DFT (r2SCAN) predicts that W substituting for Sc in ScCuGa2 [P4/mmm] (1 in 8) has a density of states within about 0.4 eV of the Fermi level of 0.417 states/eV per atom.
PBEsol+SOC predicts that Mg2VO4 [Fd-3m] has a density of states within about 0.4 eV of the Fermi level of 0.370 states/eV per atom, a largest spin moment on one atom of 0.956 μB and a largest orbital moment on one atom, in size of 0.024 μB.
DFT (r2SCAN) predicts that the (101) surface of Zr3NbCu2 [P4/mmm] (9.3 Å film) has a surface energy of 2.0 J/m².
hybrid DFT (HSE06) predicts that a ClCs₂HO(010) slab [P2₁/m] (9.3 Å film) has an ionization potential of 5.7 eV.
HISS gives a Ca₄CuIr(001) slab [C2/c] (5.3 Å film) a calculated band gap of 0.0 eV.
DFT (PBEsol) predicts that the Pb_Pt defect (8-fold site) in Pt₂Te [C2/m] (1 in 24) (remark: doubtful) has a substitution energy of 0.8 eV.
HISS predicts that a F₇Lu₂Tl(100) slab [Cmmm] (3.4 Å film) has a calculated band gap of 7.3 eV.
hybrid DFT (HSE06) gives the (010) surface of Cd4HgS4Te [Cm] (6.3 Å film) an ionization potential of 6.1 eV.
hybrid DFT (HSE06) predicts that the (001) surface of Co2Ag2Cu [C2/m] (11.0 Å film) has a net moment of 0.8 μB per atom.
r2SCAN+rVV10 gives Ta substituting for Sc in wolframite-type ScNbO4 [P2/c] (1 in 4) a net spin moment of the cell of 2 μB and a largest spin moment on one atom of 0.455 μB.
hybrid DFT (HSE06) predicts that Pb substituting for In (site 1 of 5) in In5AlAs2Sb4 [Pm] (1 in 10) (remark: doubtful: it includes the strain energy of another functional's geometry) has a substitution energy of 1.2 eV.
SevenNet-l3i5 (machine-learned potential) gives an IrOY₃(100) slab [Cmcm] (3.7 Å film) a surface energy of 0.5 J/m².
r2SCAN+rVV10 predicts that the Sb_Te defect in Cu₂KNaTe₂ [P3̄m1] (1 in 8) (remark: doubtful) has a net spin moment of the cell of 0.413 μB and a largest spin moment on one atom of 0.031 μB.
DFT (PBEsol) gives Bi substituting for S in KMgCuS2 [P-1] (1 in 12) (remark: doubtful: it relaxed to a cell whose proportions differ from the given one's by over 8%) a net spin moment of the cell of 1 μB and a largest spin moment on one atom of 0.158 μB.
DFT-LDA predicts that the (001) surface of RbI3 [Pnma] (14.7 Å film) (remark: doubtful: it includes the strain energy of another functional's geometry) has a surface energy of 0.1 J/m².
DFT (PBEsol) gives GeVY [P4/nmm] a volume of 19 Å³ per atom.
DFT (r2SCAN) gives the Si_Sb defect in Rb₂Sb₂Sn [C2/c] (1 in 12) a net spin moment of the cell of 1 μB and a largest spin moment on one atom of 0.363 μB.
DFT (PBEsol) predicts that a hexagonal gadox(101̄1) slab (5.9 Å film) has a surface energy of 1.6 J/m².
hybrid DFT (HSE06) predicts that Cu2CdSnTe4 [I-42m] (remark: doubtful) has a calculated widest gap near the Fermi level of 0.691 eV.
rev-vdW-DF2 predicts that MoSSe₃W [Pm] (remark: doubtful) has a mean electron mass of 0.66 electron masses.
DFT-LDA predicts that a Cl₂Cs₂F₄Pt(100) slab [I4/mmm] (7.0 Å film) has an ionization potential of 6.7 eV.
DFT (PBEsol) predicts that Ge substituting for P (site 4 of 8) in InAl7P8 [Cm] (1 in 24) has a calculated widest gap near the Fermi level of 0.798 eV and a calculated gap between filled and empty levels of 0.000 eV.
PET-OMat-S+D3(BJ) (machine-learned potential) gives the neutral V_N defect in Al₄NP₃ [Amm2] (32-atom cell, from the pure elements) a defect formation energy of 3.5 eV.
optB88-vdW+U gives the neutral Cᵢ defect in Ba₂LaO₇Ti₂ [I4/mmm] (24-atom cell) a density of states within about 0.4 eV of the Fermi level of 0.125 states/eV per atom.